Computed values

* SiHI2 adsorbed on Ni/Si-terminated NiSi(111) precovered with 1.9 Me-amd per nm², 1.54 nm² cell, Me-amd: N,N'-dimethylacetamidinate: rev-vdW-DF2 (remark: the layer rearranges into a higher form than its reference, and a lower one may exist; the search may have missed a lower arrangement of the layer) closest Si(ads)–Ni(surf) contact 2.35 Å, shortest silicon-silicon bond from adsorbate to surface 2.45 Å, longest I-Si bond length in the adsorbate 2.66 Å, r(Si–H) within the adsorbate 1.50 Å